Computed values

Formula	Symmetry	System	Method	Result
gaseous BMe3(AsH3)⁺	-	doublet, cation of: (arsine)trimethylboron	ωB97X-D3(BJ)	shortest central atom–ligand distance d(B–C) 1.568 Å; maximum B–C distance (central atom to ligand) 2.073 Å; R_B–As 2.107 Å; As-B-C bond angle (min.) 98 °; largest ∠As–B–C 112 °; smallest angle subtended at boron by two bonded carbon atoms 102 °
gaseous BMeEt⁻	-	singlet, anion of: ethyl(methyl)boron	ωB97X-D3(BJ)	shortest central atom–ligand distance d(B–C) 1.592 Å; maximum B–C distance (central atom to ligand) 1.600 Å; angle between two B–C bonds 109 °
TaC	Fm-3m	interstitial B, most stable site, B next to 3 C and 1 Ta	r²SCAN	shortest B-C interatomic distance 1.66 Å; shortest B-Ta interatomic distance 2.08 Å; d(B–nearest ideal Ta site) 1.62 Å
gaseous BMe3(PH3)⁺	-	doublet, cation of: trimethyl(phosphine)boron	ωB97X-D3(BJ)	shortest central atom–ligand distance d(B–C) 1.571 Å; maximum B–C distance (central atom to ligand) 2.075 Å; R_B–P 1.990 Å; smallest angle subtended at boron by two bonded carbon atoms 101 °; max. bond angle C-B-C 125 °; C-B-P bond angle (min.) 98 °